Computed values

compound	case	method	remark	harmonic wavenumber (intensity-weighted mean) [cm-1]	harmonic wavenumber with D in place of H [cm-1]
Si(100)-(2×1), with one OH and one H on each dimer, and every OH on the same side of the row	band of the scissor of CH2 bonded to C and N (mixed with the antisymmetric deformation of CH3 bonded to C; antisymmetric deformation of CH3 bonded to N; 2 modes per cell) at the reacting site after the step O-H* + Hf(NEtMe)4 → O-Hf(NEtMe)3* + HNEtMe, 1.2 nm² cell	r2SCAN+rVV10	the product may have lower forms	1491	1092